Calculated properties

[DFT-r2SCAN] cassiterite (tin(IV) oxide), Sb-vacancy pair (Sb_Sn–V_Sn), defect charge of -3 (remark: such values missed their lab check, which had only other elements): initial-state ΔBE(Sn 3d) vs. defect-free crystal (single atom at r = 3.3 Å from defect center) = -0.99 eV, initial-state Sn 3d core-level binding-energy shift relative to the perfect crystal, averaged over 2 atoms 4.5 Å from the defect center = -1.13 eV, initial-state Sn 3d BE shift vs. pristine bulk (one atom at 4.6 Å from the defect center, lower-valued of 2 distinct environments there) = -1.64 eV, initial-state Sn 3d core-level shift (CLS, binding-energy scale) from pristine bulk for one atom in the shell 4.6 Å from the defect center, higher in value of the shell's 2 site classes = -1.17 eV, initial-state ΔBE(Sn 3d) vs. defect-free crystal (single atom at r = 4.9 Å from defect center) = -0.60 eV